Computed values

PBEsol run on tetragonal ZrAl₂PbO₆ in No. 123 (remark: doubtful) finished: harmonic mean of the directional hole effective masses = 0.459 m_e
PBEsol run on Cs2Pb2Cl3Br3 in P-4m2, +3% biaxial strain in the (001) plane, other dimensions held finished: harmonic mean of the directional hole effective masses = 0.221 m_e